Computed values

- amorphous Si3N4 with 4.3 F and 4.3 NH per nm², etch step (*N)2(*NH)SiF + HF(g) + HF(g) → (*N)(*NH)SiF2 + *NH + HF(g) (HF breaking the Si-N back bond (to *N), with a second HF as the proton's relay), at the Si that starts bonded to F at 1.59, N at 1.69, N at 1.80 and N at 1.84 Å, whose 1.80 Å bond breaks, 1.16 nm² cell: r2SCAN+rVV10 (remark: one patch of a glass that a learned potential made; one site of one small amorphous model; the surface is metastable, as it has a lower form) Hirshfeld atomic charge q(Si) of the reacting atom at the TS 0.57 e